Computed values

Q: What does HSE06 with spin–orbit coupling give for hole carriers in rhombohedral Bi?
A: The maximum power factor per unit relaxation time (PF/τ) at 300 K is 53 ×10¹⁰ W/(m K² s), the maximum power factor per unit relaxation time (PF/τ) at 600 K is 140 ×10¹⁰ W/(m K² s) and the maximum power factor per unit relaxation time (PF/τ) at 900 K is 210 ×10¹⁰ W/(m K² s).

Q: What does r2SCAN give for Sr₂WO₅ (C2/c) (remark: has imaginary modes)?
A: The ion-clamped dielectric constant is 4.12, the refr. index is 2.03, the optical anisotropy Δn is 0.080, the reflectivity below the band gap is 0.115, the electronic polarizability αe is 14.3 Å³ per formula unit and the highest polar LO phonon frequency is 760 cm⁻¹.